According to r²SCAN, ZrPd5Au6 [Immm] has a PDOS(E_F) of zirconium 4d orbitals per eV per atom of Zr of 0.72, a PDOS(E_F) of palladium 4d orbitals per eV per atom of Pd of 0.32 and a PDOS(E_F) of gold 5d orbitals per eV per atom of Au of 0.12.